compound & symmetry & system & method & remark & result \\
\hline
cubic Mo & Im$\bar{3}$m & suspended (100)-oriented film, 0.95 nm in thickness,, number of atomic layers: 6, T: 300 K, transport axis: [001] & r2SCAN & not checked against measurements & Sharvin conductance per unit width with E$_{F}$ shifted by -0.2 eV 14.8 G₀/nm; Sharvin conductance per unit width with E$_{F}$ shifted by -0.1 eV 13.2 G₀/nm; Sharvin conductance per unit width with E$_{F}$ shifted by +0.1 eV 11.3 G₀/nm; Sharvin conductance per unit width with E$_{F}$ shifted by +0.2 eV 9.15 G₀/nm \\
cubic Ir & Fm$\bar{3}$m & suspended (110)-oriented film, 0.95 nm in thickness,, number of atomic layers: 7, T: 300 K, transport axis: [1$\bar{1}$0] & PBEsol on rescaled r2SCAN geometries & not checked against measurements & ballistic conductance per unit width G/W 20.4 G₀/nm; ballistic conductance per unit area 1.66 ×10¹⁵ S/m²; ballistic conductance per unit area relative to bulk 0.814; conductivity relative to bulk at the same constant relaxation time 0.549 \\
hexagonal molybdenum phosphide MoP & P$\bar{6}$m2 & suspended (10$\bar{1}$0)-oriented film, 1.12 nm in thickness,, thickness: 8 atomic layers, surfaces: nonequivalent, top termination: P, temperature: 300 K, current direction: [1$\bar{2}$10] & PBEsol + non-self-consistent spin-orbit coupling on rescaled r2SCAN geometries & not checked against measurements & ballistic conductance per unit width G/W 8.03 G₀/nm; ballistic conductance per unit area 0.559 ×10¹⁵ S/m²; ballistic conductance per unit area relative to bulk 0.890; conductivity relative to bulk at the same constant relaxation time 0.509 \\
cubic intermetallic RuAl & Pm$\bar{3}$m & suspended (100)-oriented film, 1.04 nm in thickness,, 7-atomic-layer slab, Al termination on both surfaces, ordered Cl overlayer adsorbed on the upper one at a coverage of 5.6 atoms/nm², 300 K, current ∥ [010] & RPBE on rescaled r2SCAN geometries & not checked against measurements & Sharvin conductance per unit width with E$_{F}$ shifted by -0.2 eV 12.1 G₀/nm; Sharvin conductance per unit width with E$_{F}$ shifted by -0.1 eV 11.6 G₀/nm; Sharvin conductance per unit width with E$_{F}$ shifted by +0.1 eV 8.07 G₀/nm; Sharvin conductance per unit width with E$_{F}$ shifted by +0.2 eV 7.36 G₀/nm \\
hexagonal Ru & P6$_{3}$/mmc & suspended (0001)-oriented film, 2.35 nm in thickness,, number of atomic layers: 11, T: 300 K, transport axis: [1$\bar{1}$00] & PBEsol + non-self-consistent spin-orbit coupling on rescaled r2SCAN geometries & not checked against measurements & ballistic conductance per unit width G/W 44.8 G₀/nm; ballistic conductance per unit area 1.49 ×10¹⁵ S/m²; ballistic conductance per unit area relative to bulk 1.06; conductivity relative to bulk at the same constant relaxation time 0.928 \\
cubic Cu & Fm$\bar{3}$m & suspended (111)-oriented film, 0.62 nm in thickness,, 3 atomic planes, ordered array of 9 O adatoms per nm² on the upper surface, at 300 K, current flow in the [10$\bar{1}$] direction & RPBE on rescaled r2SCAN geometries & not checked against measurements; functionals differ widely on its moments & Sharvin conductance per unit width with E$_{F}$ shifted by -0.2 eV 5.05 G₀/nm; Sharvin conductance per unit width with E$_{F}$ shifted by -0.1 eV 5.55 G₀/nm; Sharvin conductance per unit width with E$_{F}$ shifted by +0.1 eV 5.60 G₀/nm; Sharvin conductance per unit width with E$_{F}$ shifted by +0.2 eV 5.34 G₀/nm \\
cubic intermetallic NiAl & Pm$\bar{3}$m & suspended (110)-oriented film, 1.21 nm in thickness,, 6 atomic planes, ordered array of 8.6 O adatoms per nm² on the upper surface, at 300 K, current flow in the [001] direction & r2SCAN & not checked against measurements & ballistic conductance per unit width G/W 11.7 G₀/nm; ballistic conductance per unit area 0.744 ×10¹⁵ S/m²; ballistic conductance per unit area relative to bulk 0.754; conductivity relative to bulk at the same constant relaxation time 0.551; ballistic conductance relative to the clean film along the same crystal direction 0.747 \\